DFT results

DFT-PBEsol gives interfacial diffusion of Sc at the Rh(111)/α-quartz SiO2(0001) coincidence interface with O termination (13:4 heterointerface supercell, azimuthal angle 13.9°, misfit strain of -1.5% and -1.5% accommodated in SiO2) (remark: the same calculation in r2SCAN missed its lab check; an idealized interface; metastable, as the host can rebuild around the defect) an activation energy for diffusion along [-101] (including any defect formation energy) of 1.58 eV, an activation energy for diffusion along [1-21] (including any defect formation energy) of 1.58 eV, a change in diffusion activation energy from bulk to boundary (direction of lowest activation energy) of -2.27 eV and a ΔQ + E_seg for the direction of lowest activation energy, with ΔQ = Qgb − Q_bulk of -5.01 eV.
DFT-r2SCAN gives B diffusion along the Σ19 (116)[1-10] symmetric tilt grain boundary in bcc W (remark: this method missed its lab check; may depend on the cell's width) an activation energy for diffusion along [33-1] (including any defect formation energy) of 3.86 eV, a change in diffusion activation energy from bulk to boundary (direction of lowest activation energy) of -0.18 eV and a ΔQ + E_seg for the direction of lowest activation energy, with ΔQ = Qgb − Q_bulk of -4.31 eV.